| Compound | Case | Method | Remark | Result |
|---|---|---|---|---|
| Br substituting for one Rh atom in the outermost plane of stepped Rh(211) | Br does not stay on-site when relaxed | rev-vdW-DF2 | - | h_Br above the clean-surface top atomic plane 1.35 Å; Br off-centering distance 2.24 Å; nearest-neighbor Br–Rh distance 2.50 Å; Bader net atomic charge Q(Br) -0.28 e; maximum host-atom displacement Δr_max 0.10 Å |
| Br in place of one Si atom in the top plane of the Si-terminated MnP-type RhSi(011) surface | axes b < a < c | rev-vdW-DF2 | - | h_Br above the clean-surface top atomic plane 0.73 Å; Br off-centering distance 0.73 Å; nearest-neighbor Br–Rh distance 2.66 Å; nearest-neighbor Br–Si distance 3.03 Å; Bader net atomic charge Q(Br) -0.28 e; maximum host-atom displacement Δr_max 0.08 Å |
| Br_Ti point defect 4.2 Å beneath the Al-terminated (110) surface of γ-TiAl | indices given with respect to the four-atom unit cell | rev-vdW-DF2 | - | h_Br above the clean-surface top atomic plane -4.15 Å; Br off-centering distance 0.00 Å; nearest-neighbor Br–Ti distance 2.60 Å; nearest-neighbor Br–Al distance 2.94 Å; Bader net atomic charge Q(Br) -0.97 e; maximum host-atom displacement Δr_max 0.21 Å |
| Br-substituted RuAl(110) (one Al replaced in the terminating Al/Ru plane) | Br does not stay on-site when relaxed | rev-vdW-DF2 | - | h_Br above the clean-surface top atomic plane 1.33 Å; Br off-centering distance 1.38 Å; nearest-neighbor Br–Ru distance 2.58 Å; Bader net atomic charge Q(Br) -0.37 e; maximum host-atom displacement Δr_max 0.20 Å |
| Br substituting for one Si atom in the outermost atomic layer of Si-terminated PtSi(011) | indexed with b < a < c, Br off-site after relaxation | rev-vdW-DF2 | metastable, as the impurity lies lower away from the site | h_Br above the clean-surface top atomic plane 1.22 Å; Br off-centering distance 2.14 Å; nearest-neighbor Br–Pt distance 2.59 Å; Bader net atomic charge Q(Br) -0.32 e; maximum host-atom displacement Δr_max 0.29 Å |
| one Br-for-Si substitution 6.1 Å deep in CoSi2(111) with Si termination | - | rev-vdW-DF2 | - | h_Br above the clean-surface top atomic plane -5.93 Å; Br off-centering distance 0.16 Å; nearest-neighbor Br–Co distance 2.36 Å; nearest-neighbor Br–Si distance 2.78 Å; Bader net atomic charge Q(Br) -0.31 e; maximum host-atom displacement Δr_max 0.21 Å |
| Br in place of one Si atom 4.5 Å below the Si-terminated IrSi(011) surface | axes b < a < c | rev-vdW-DF2 | a whole plane shifted sideways, so it may depend on the slab's size | h_Br above the clean-surface top atomic plane -4.40 Å; Br off-centering distance 0.36 Å; nearest-neighbor Br–Ir distance 2.55 Å; nearest-neighbor Br–Si distance 3.00 Å; Bader net atomic charge Q(Br) -0.10 e; maximum host-atom displacement Δr_max 0.58 Å |
| Br in place of one Co atom in the top plane of the ferromagnetic Co(0001) surface | Br does not stay on-site when relaxed | rev-vdW-DF2 | - | h_Br above the clean-surface top atomic plane 1.54 Å; Br off-centering distance 1.68 Å; nearest-neighbor Br–Co distance 2.41 Å; Bader net atomic charge Q(Br) -0.42 e; change in the slab's magnetic moment -1.1 μB; maximum host-atom displacement Δr_max 0.08 Å |
| single Br dopant replacing a host atom 4.6 Å under the Pt(111) surface | - | rev-vdW-DF2 | - | h_Br above the clean-surface top atomic plane -4.26 Å; Br off-centering distance 0.32 Å; nearest-neighbor Br–Pt distance 2.64 Å; Bader net atomic charge Q(Br) 0.12 e; maximum host-atom displacement Δr_max 0.12 Å |
| Br in place of one Ru atom 0.7 Å below the Ru(10-10) surface | Br relaxes off the site | rev-vdW-DF2 | - | h_Br above the clean-surface top atomic plane 1.08 Å; Br off-centering distance 1.77 Å; nearest-neighbor Br–Ru distance 2.74 Å; Bader net atomic charge Q(Br) -0.36 e; maximum host-atom displacement Δr_max 0.07 Å |
| Br-substituted Al3Sc(111) (one Al replaced in the terminating Al/Sc plane) | Br does not stay on-site when relaxed | rev-vdW-DF2 | metastable, as the impurity lies lower away from the site | h_Br above the clean-surface top atomic plane 1.03 Å; Br off-centering distance 1.04 Å; nearest-neighbor Br–Sc distance 2.98 Å; nearest-neighbor Br–Al distance 3.24 Å; Bader net atomic charge Q(Br) -0.74 e; maximum host-atom displacement Δr_max 0.23 Å |
| Br_Al defect 2.2 Å beneath the Al/Rh-terminated (110) surface of RhAl | - | rev-vdW-DF2 | - | h_Br above the clean-surface top atomic plane -1.88 Å; Br off-centering distance 0.31 Å; nearest-neighbor Br–Rh distance 2.39 Å; Bader net atomic charge Q(Br) -0.15 e; maximum host-atom displacement Δr_max 0.21 Å |
| Br substituting for one Mo atom at a depth of 3.1 Å in Si-terminated tetragonal MoSi2(112) | Br does not stay on-site when relaxed | rev-vdW-DF2 | metastable, as a structure with a displaced host atom lies over 1 eV lower | h_Br above the clean-surface top atomic plane -2.33 Å; Br off-centering distance 0.87 Å; nearest-neighbor Br–Si distance 2.42 Å; nearest-neighbor Br–Mo distance 2.62 Å; Bader net atomic charge Q(Br) -0.66 e; maximum host-atom displacement Δr_max 0.77 Å |
| one Br-for-Si substitution 0.4 Å deep in NbSi2(10-12) with Si termination | Br does not stay on-site when relaxed | rev-vdW-DF2 | - | h_Br above the clean-surface top atomic plane 0.61 Å; Br off-centering distance 1.60 Å; nearest-neighbor Br–Nb distance 2.63 Å; Bader net atomic charge Q(Br) -0.56 e; maximum host-atom displacement Δr_max 0.10 Å |
| single Br_Ir defect on a site 4.6 Å under the stepped (211) surface of Ir | - | rev-vdW-DF2 | - | h_Br above the clean-surface top atomic plane -4.29 Å; Br off-centering distance 0.30 Å; nearest-neighbor Br–Ir distance 2.55 Å; Bader net atomic charge Q(Br) 0.04 e; maximum host-atom displacement Δr_max 0.10 Å |